Computed values

| Crystal | Space group | Method | Bulk over shear modulus | Longitudinal sound speed [km/s] | Transverse sound speed [km/s] | Mean sound speed [km/s] | Debye temperature [K] | Minimum lattice thermal conductivity [W/(m K)] |
|---|---|---|---|---|---|---|---|---|
| AgC₃N₅O₅ | P2₁/c, No. 14 | r²SCAN | 1.84 | 2.79 | 1.56 | 1.74 | 222 | 0.60 |